| Formula | Symmetry | Case | Method | Result |
|---|---|---|---|---|
| ordered LiTa<sub>0.5</sub>Nb<sub>0.5</sub>O<sub>3</sub> | No. 146 | neutral missing O atom (site 2 of 2), 40-atom cell, chemical potentials of the pure elements | PBE | formation energy 6.1 eV |
| NbMoCo<sub>6</sub> | No. 187 | substitutional Pt on the Co site (site 2 of 2), 1 out of 18 | r2SCAN | density of states within about 0.4 eV of the Fermi level 0.670 states/eV per atom; spin polarisation near the Fermi level -15.29 %; net spin moment of the cell 9.972 μB; largest spin moment on one atom 0.949 μB |